Crystal	Symmetry	System	Method	Remark	Result
TiTaNb2N4	P4mm	neutral Nb(Ti), 32-site supercell	r2SCAN	-	density of states within about 0.4 eV of the Fermi level 0.419 states/eV per atom
CaPt4Ga6	P-6m2	-	r2SCAN	-	density of states within about 0.4 eV of the Fermi level 0.353 states/eV per atom
Mg4IrPtAl2	P-6m2	Zn substituting for Pt, 1 in 4	LDA	doubtful	density of states within about 0.4 eV of the Fermi level 0.337 states/eV per atom
SrMgIrGe2	I-4m2	-	r2SCAN+SOC	-	density of states within about 0.4 eV of the Fermi level 0.515 states/eV per atom
Mg3Y3PtCuAl	P3	-	optB88-vdW	-	density of states within about 0.4 eV of the Fermi level 0.699 states/eV per atom
hcp barium	P63/mmc	-	PBEsol	-	density of states within about 0.4 eV of the Fermi level 1.684 states/eV per atom
PtPd3Bi8	R-3	-	PBEsol	-	density of states within about 0.4 eV of the Fermi level 0.447 states/eV per atom
rock-salt cadmium oxide	-	-	HSEsol	-	density of states within about 0.4 eV of the Fermi level 0.018 states/eV per atom
Ta3IrRh2	P4/mmm	-	r2SCAN	-	density of states within about 0.4 eV of the Fermi level 0.731 states/eV per atom
La2Cr4SiGe3C2	I4mm	-	PBEsol	-	density of states within about 0.4 eV of the Fermi level 0.717 states/eV per atom; spin polarisation near the Fermi level 4.69 %; largest spin moment on one atom 0.445 μB; energy of mixing from LaCr2Si2C and LaCr2Ge2C in the P4/mmm structure 0.150 meV/atom
Sc6FeTe2	P-62m	Mn(Fe), dopant: Mn, 16.7%	r2SCAN	-	density of states within about 0.4 eV of the Fermi level 0.782 states/eV per atom; spin polarisation near the Fermi level 7.69 %; net spin moment of the cell 9.511 μB; largest spin moment on one atom 2.808 μB
Co4PdPt5Ni2	P1	-	PBEsol	-	density of states within about 0.4 eV of the Fermi level 1.161 states/eV per atom; spin polarisation near the Fermi level -55.44 %; largest spin moment on one atom 1.963 μB; energy of mixing from Co2Pd3Ni and Co2Pt3Ni in the Cm structure -6.178 meV/atom
NbO (niobium monoxide)	Pm-3m	Ce(Nb), 1/12 substitution	TM	-	density of states within about 0.4 eV of the Fermi level 0.486 states/eV per atom
Sc4AuAg2In	R-3m	neutral Au-on-Sc antisite (14-fold site), 32-atom cell	PBEsol	-	density of states within about 0.4 eV of the Fermi level 0.763 states/eV per atom
Zr6MnInBi	P-6	-	PBEsol	-	density of states within about 0.4 eV of the Fermi level 1.052 states/eV per atom; energy of mixing from Zr6MnIn2 and Zr6MnBi2 in the P-62m structure 3.239 meV/atom
Ni3Cu	Cmmm	-	PBEsol	-	density of states within about 0.4 eV of the Fermi level 1.486 states/eV per atom; spin polarisation near the Fermi level -44.93 %; largest spin moment on one atom 0.524 μB
CuGeAsTe	R3m	C(As), 1/7 substitution	LDA	-	density of states within about 0.4 eV of the Fermi level 0.312 states/eV per atom
HfTi7Mo6	Pm	-	HSE06	-	density of states within about 0.4 eV of the Fermi level 1.016 states/eV per atom
Sc3Co8Sn	P3m1	Fe(Co) (site 1 of 4), 1/24 substitution	r2SCAN+rVV10	-	density of states within about 0.4 eV of the Fermi level 0.852 states/eV per atom; spin polarisation near the Fermi level -56.74 %; net spin moment of the cell 34.79 μB; largest spin moment on one atom 2.768 μB
SrPt2ZnIn	I-4m2	-	WC	-	density of states within about 0.4 eV of the Fermi level 0.427 states/eV per atom
SrLa2Cu6	P6/mmm	-	rMS-RPBEl	-	density of states within about 0.4 eV of the Fermi level 0.596 states/eV per atom
Ag7AuGe2Sb	Cm	-	r2SCAN	-	density of states within about 0.4 eV of the Fermi level 0.307 states/eV per atom; shear modulus (Hill average) 15.48 GPa; Young's modulus (Hill average) 43.98 GPa; Poisson's ratio (Hill average) 0.420; longitudinal speed of sound in a polycrystal 3.338 km/s; transverse speed of sound in a polycrystal 1.239 km/s
HfTe3 (hafnium tritelluride)	P21/m	Sn(Hf), dopant: Sn, 12.5%	rev-vdW-DF2	doubtful	density of states within about 0.4 eV of the Fermi level 0.422 states/eV per atom
Sr2Au3AgGa4	C222	Cu substituting for Au (5-fold site), 1 in 9	HSE06	-	density of states within about 0.4 eV of the Fermi level 0.372 states/eV per atom